transition-state theory on PBEsol with r²SCAN+rVV10's prefactor gives one adsorbed Cu atom at a B-type step (triangular, {111}-like step face) on Cu(111) (remark: the same calculation in r2SCAN+rVV10 missed its lab check on barriers; only a scale, as the barrier is under 3 kT) a Γ$_{hop}$ per path on the terrace at 25 °C of 2.1e+11 s⁻¹, a Γ$_{hop}$ per path on the terrace at 100 °C of 3.2e+11 s⁻¹, a Γ$_{hop}$ per path on the terrace at 250 °C of 5.4e+11 s⁻¹ and a Γ$_{hop}$ per path on the terrace at 400 °C of 7.2e+11 s⁻¹.
transition-state theory on PBEsol gives Rh/Rh(111), single adatom at an A-type step with alternating Rh and Ni edge atoms (remark: the same calculation in r2SCAN+rVV10 missed its lab check on barriers; the added element's arrangement is assumed) a Γ$_{hop}$ per path on the terrace at 25 °C of 2e+09 s⁻¹, a Γ$_{hop}$ per path on the terrace at 100 °C of 8.2e+09 s⁻¹, a Γ$_{hop}$ per path on the terrace at 250 °C of 4.2e+10 s⁻¹ and a Γ$_{hop}$ per path on the terrace at 400 °C of 1e+11 s⁻¹.
transition-state theory on PBEsol predicts that an adsorbed Rh monomer at a type-B step (triangular microfacet) on Ru(0001) (remark: the same calculation in r2SCAN+rVV10 missed its lab check on barriers) has a Γ$_{hop}$ per path on the terrace at 25 °C of 22000 s⁻¹, a Γ$_{hop}$ per path on the terrace at 100 °C of 970000 s⁻¹, a Γ$_{hop}$ per path on the terrace at 250 °C of 7.3e+07 s⁻¹ and a Γ$_{hop}$ per path on the terrace at 400 °C of 8.1e+08 s⁻¹.
transition-state theory on RPBE with r²SCAN+rVV10's prefactor gives a single Rh adatom at a close-packed step of Ir(100) (remark: the same calculation in r2SCAN+rVV10 missed its lab check on barriers) a Γ$_{hop}$ per path on the terrace at 25 °C of 0.0011 s⁻¹, a Γ$_{hop}$ per path on the terrace at 100 °C of 1.3 s⁻¹, a Γ$_{hop}$ per path on the terrace at 250 °C of 4600 s⁻¹ and a Γ$_{hop}$ per path on the terrace at 400 °C of 420000 s⁻¹.
transition-state theory on r²SCAN+rVV10 gives a single Mo adatom at a close-packed step, with Zn in every second site of its edge, of Mo(110) (remark: this method missed its lab check on barriers; the adatom is metastable, as it's lower once it enters or rearranges the surface; the slab's magnetism may be an artefact; the added element's arrangement is assumed) a Γ$_{hop}$ per path on the terrace at 25 °C of 260 s⁻¹, a Γ$_{hop}$ per path on the terrace at 100 °C of 25000 s⁻¹, a Γ$_{hop}$ per path on the terrace at 250 °C of 4.5e+06 s⁻¹ and a Γ$_{hop}$ per path on the terrace at 400 °C of 8.1e+07 s⁻¹.
transition-state theory on PBEsol with r²SCAN+rVV10's prefactor gives Al/Al(111), single adatom at an A-type step with alternating Al and Si edge atoms (remark: the same calculation in r2SCAN+rVV10 missed its lab check on barriers; the adatom is metastable, as it's lower once it enters or rearranges the surface; the added element's arrangement is assumed; only a scale, as the barrier is under 3 kT) a Γ$_{hop}$ per path on the terrace at 25 °C of 4.4e+11 s⁻¹, a Γ$_{hop}$ per path on the terrace at 100 °C of 6.5e+11 s⁻¹, a Γ$_{hop}$ per path on the terrace at 250 °C of 1e+12 s⁻¹ and a Γ$_{hop}$ per path on the terrace at 400 °C of 1.3e+12 s⁻¹.
transition-state theory on RPBE gives a single Mo adatom at a close-packed step of fcc Co(100) (remark: the same calculation in r2SCAN+rVV10 missed its lab check on barriers; the adatom is metastable, as it's lower once it enters or rearranges the surface) a Γ$_{hop}$ per path on the terrace at 25 °C of 1.4 s⁻¹, a Γ$_{hop}$ per path on the terrace at 100 °C of 400 s⁻¹, a Γ$_{hop}$ per path on the terrace at 250 °C of 250000 s⁻¹ and a Γ$_{hop}$ per path on the terrace at 400 °C of 8.7e+06 s⁻¹.